Simulation summary

compound	system	theory	result
the reaction CCHCHCCHO* + O* → CCHCHCCO* + OH* on Rh(211)	-	rev-vdW-DF2	C-H distance in the transition state (breaking bond) 1.47 Å; H-O distance in the transition state (forming bond) 1.16 Å; magnitude of the transition state's imaginary frequency (rigid slab) 1171 cm-1; net Bader charge on the adsorbate in the transition state -1.37 e; zero-point correction to the forward barrier -0.18 eV
reaction Ru(PhEt)* → Ru(cyclo[C(CH2CH2)CHCHCHCHCH])* + H* on Ru(10-15)	PhEt: ethylbenzene	rev-vdW-DF2	C-H distance in the transition state (breaking bond) 1.49 Å; magnitude of the transition state's imaginary frequency (rigid slab) 892 cm-1; net Bader charge on the adsorbate in the transition state -0.35 e; zero-point correction to the forward barrier -0.13 eV
CH$_{2}$C(CH$_{2}$)C(CH$_{2}$)CH$_{2}$_ads → CH$_{2}$C(CH)C(CH$_{2}$)CH$_{2}$_ads + H_ads on aluminum-terminated RuAl(100)	-	rev-vdW-DF2	C-H distance in the transition state (breaking bond) 1.50 Å; magnitude of the transition state's imaginary frequency (rigid slab) 1119 cm-1; net Bader charge on the adsorbate in the transition state -2.52 e; zero-point correction to the forward barrier -0.18 eV
loss of one H atom from adsorbed CH$_{3}$CH$_{2}$CH$_{2}$C to the Ir(211) surface, leaving CH$_{3}$CH$_{2}$CHC* and H*	-	rev-vdW-DF2	C-H distance in the transition state (breaking bond) 1.46 Å; magnitude of the transition state's imaginary frequency (rigid slab) 661 cm-1; net Bader charge on the adsorbate in the transition state -0.24 e; zero-point correction to the forward barrier -0.12 eV
loss of one H atom from adsorbed CH$_{3}$CH$_{2}$OH to the Co(0001) surface, leaving CH$_{2}$CH$_{2}$OH* and H*	-	rev-vdW-DF2	C-H distance in the transition state (breaking bond) 1.55 Å; magnitude of the transition state's imaginary frequency (rigid slab) 918 cm-1; net Bader charge on the adsorbate in the transition state -0.23 e; zero-point correction to the forward barrier -0.16 eV
loss of one H atom from adsorbed C$_{2}$H$_{6}$ to the Mo(111) surface, leaving C$_{2}$H$_{5}$* and H*	-	rev-vdW-DF2	C-H distance in the transition state (breaking bond) 1.49 Å; magnitude of the transition state's imaginary frequency (rigid slab) 823 cm-1; net Bader charge on the adsorbate in the transition state -0.29 e; zero-point correction to the forward barrier -0.17 eV
CH$_{3}$CH$_{2}$CHC* → CH$_{3}$CHCHC* + H* on N/Ti-terminated TiN(100)	-	rev-vdW-DF2	C-H distance in the transition state (breaking bond) 1.58 Å; magnitude of the transition state's imaginary frequency (rigid slab) 694 cm-1; net Bader charge on the adsorbate in the transition state -0.25 e; zero-point correction to the forward barrier -0.16 eV
loss of one H atom from adsorbed CH$_{3}$N(CH$_{2}$)CH$_{2}$ to the Ni(111) surface, leaving CH$_{3}$N(CH)CH$_{2}$* and H*	-	rev-vdW-DF2	C-H distance in the transition state (breaking bond) 1.69 Å; magnitude of the transition state's imaginary frequency (rigid slab) 842 cm-1; net Bader charge on the adsorbate in the transition state -0.36 e; zero-point correction to the forward barrier -0.14 eV
reaction Mo(Cp)* → Mo(cyclo[CCHCHCHCH])* + H* on Mo/N-terminated β-Mo2N(001)	-	rev-vdW-DF2	C-H distance in the transition state (breaking bond) 1.60 Å; magnitude of the transition state's imaginary frequency (rigid slab) 1024 cm-1; net Bader charge on the adsorbate in the transition state -0.31 e; zero-point correction to the forward barrier -0.18 eV
the reaction CH3C(CH3)N* → CH3C(CH2)N* + H* on Al/Ni-terminated NiAl(110)	-	rev-vdW-DF2	C-H distance in the transition state (breaking bond) 1.75 Å; magnitude of the transition state's imaginary frequency (rigid slab) 611 cm-1; net Bader charge on the adsorbate in the transition state -1.34 e; zero-point correction to the forward barrier -0.19 eV
CH$_{3}$NCH_ads → CH$_{2}$NCH_ads + H_ads on aluminum-terminated theta-phase CuAl$_{2}$(001)	-	rev-vdW-DF2	C-H distance in the transition state (breaking bond) 1.80 Å; magnitude of the transition state's imaginary frequency (rigid slab) 379 cm-1; net Bader charge on the adsorbate in the transition state -2.19 e; zero-point correction to the forward barrier -0.14 eV
C$_{2}$H$_{5}$_ad → CH$_{3}$CH_ad + H_ad on RhSi(011) (MnP-type, Si-terminated, axes b < a < c)	-	rev-vdW-DF2	C-H distance in the transition state (breaking bond) 1.67 Å; magnitude of the transition state's imaginary frequency (rigid slab) 761 cm-1; net Bader charge on the adsorbate in the transition state -0.67 e; zero-point correction to the forward barrier -0.15 eV